DFT results

crystal  space group  case  functional  remark  result
ordered Sn0.25Si0.25Ge0.5  No. 122  -  PBEsol  -  direction-averaged hole mass mh (harmonic mean) 0.061 m_e
beta-HfNBr  R-3m  -  PBE+D3(BJ)  -  direction-averaged hole mass mh (harmonic mean) 0.953 m_e
Lu3CuS3Te2  P-62m  -  PBEsol+D3  -  direction-averaged hole mass mh (harmonic mean) 0.650 m_e
ordered WSe1.5S0.5  -  2D sheet, +4.8% biaxial strain in its plane  PBE  -  direction-averaged hole mass mh (harmonic mean) 1.401 m_e; strain energy per atom 60.46 meV per atom; average in-plane stress σ2D (+ tensile, − compressive) 5.961 N/m
SnSi6C7  No. 160  -1% biaxial strain in the (0001) plane  PBEsol  -  direction-averaged hole mass mh (harmonic mean) 0.607 m_e; strain energy per atom 3.810 meV per atom; ⟨σ∥⟩ (tension positive) -5.510 GPa
ordered GaSe0.875S0.125  No. 156  -  TASK  -  direction-averaged hole mass mh (harmonic mean) 0.369 m_e
PbTiO3  No. 221  on the lattice of PbZrO3  PBE  doubtful  direction-averaged hole mass mh (harmonic mean) 1.903 m_e
NaAgCl2  No. 156  -  PBEsol  -  direction-averaged hole mass mh (harmonic mean) 1.428 m_e
Cd3HgZn2Te6  No. 8  -  LAK  -  direction-averaged hole mass mh (harmonic mean) 0.226 m_e
ordered Y3Sc0.5Ga0.5N4  No. 12  -  PBEsol  doubtful: the gap is so narrow that the bands may be inverted  direction-averaged hole mass mh (harmonic mean) 0.411 m_e
ordered Ba0.5Ca0.5ZrO3  No. 38  on the lattice of BaSrZr2O6  LDA  doubtful  direction-averaged hole mass mh (harmonic mean) 1.820 m_e
YGaN2  R-3m  -  TPSS  -  direction-averaged hole mass mh (harmonic mean) 0.648 m_e; elastic constant C11 305.6 GPa; elastic constant C12 140.8 GPa; elastic constant C13 95.53 GPa; elastic constant C33 331.4 GPa
GaSe  -  2D sheet  PW91  doubtful  direction-averaged hole mass mh (harmonic mean) 2.898 m_e
B2AlN3  No. 44  -  PBEsol  doubtful  direction-averaged hole mass mh (harmonic mean) 0.759 m_e
ordered Sc0.8In0.2N  No. 166  -  PW91  -  direction-averaged hole mass mh (harmonic mean) 0.394 m_e
TiGeSi2N4O2  No. 1  -1% uniaxial strain along [010]  LDA  doubtful  direction-averaged hole mass mh (harmonic mean) 2.778 m_e